Calculations on Cs2Nb3Sn5Br in P-3m1 with r2SCAN yield a majority-minus-minority spin polarisation of the current of 3 %, a minimum plasma frequency over all directions of 0.05 eV, a maximum directional plasma frequency ω$_p$,max of 3.68 eV, a ρ × λ of 34.5 10⁻¹⁶ Ω m², a ρ$_{0λ}$ along the optimal transport axis of 23.0 10⁻¹⁶ Ω m² and a v$_F$ (rms) of 6.07 10⁵ m/s.
Calculations on YReC$_2$ in P6$_3$/mmc, #194 with r2SCAN yield a net spin moment of 0.0 μB/atom.